Simulation summary

Within HSEsol, a neutral Cd vacancy in CdHgSSe [R3m] (28-atom cell) is found to have a calculated maximum gap around the Fermi energy of 0.455 eV, a calculated HOMO-LUMO energy gap ΔE_HL of 0.043 eV, a net spin magnetic moment per cell of 2 μB and a largest atomic spin magnetic moment of 0.218 μB. A (0001)-cut slab of silicon nitride (t ≈ 7 Å, outermost N atoms replaced with As) was studied in DFT (LDA), where its electron affinity equals 4.3 eV. Within DFT-PBEsol, a Hf2Au(001) slab [I4/mmm] (slab thickness = 17.3 Å) is found to have a calculated band-gap energy of 0.0 eV. A neutral Cu vacancy in C15 MgCu2 (copper-rich, 24 atoms/cell) was studied in AM05 (remark: doubtful: it includes the strain energy of another functional's geometry), where its energy of formation equals 1.6 eV. Within DFT-PBE, a (100)-cut slab of gallium oxide (t ≈ 12 Å, outermost Ga atoms replaced with In) is found to have a valence band maximum below the vacuum level of 6.8 eV. Within DFT-PBEsol, PtNi3Si4 [Pm] is found to have a near-Fermi-level density of states (DOS, window half-width ≈ 0.4 eV) of 0.281 states/eV per atom. Within DFT-PBEsol, Sn4Si4C5Ge3 [Pm] is found to have a near-Fermi-level density of states (DOS, window half-width ≈ 0.4 eV) of 0.156 states/eV per atom. The (100) surface of In2GaAs3 [I-4m2] (6.3 Å film) was studied in HSE03, where its electron affinity equals 4.5 eV. Within rSCAN, the (110) surface of fluorite-type PtAl2 [Fm-3m] (16.8 Å film) is found to have a workfunction of 4.6 eV. Within MS2, neutral Ta on the Hf site in HfTa2C3 [P-3m1] (48-atom supercell, referenced to the pure elements) (remark: doubtful: it includes the strain energy of another functional's geometry) is found to have an energy of formation of 1.0 eV. A neutral Ge vacancy (site 1 of 15) in ordered Sn0.0625Ge0.9375 [P3m1] (tin-rich, 48 atoms/cell) was studied in SevenNet-l3i5 (machine-learned potential), where its energy of formation equals 1.4 eV. a Li2PdAl(110) slab [F-43m] (slab thickness = 4.3 Å) was studied in DFT-PBE (remark: doubtful), where its near-Fermi-level density of states (DOS, window half-width ≈ 0.2 eV) equals 0.396 states/eV per atom.